Computed values

ordered Ta0.5Nb0.5C (Pm) | DFT-r2SCAN | average distance from the C site to its 5 nearest neighbors 2.203 angstrom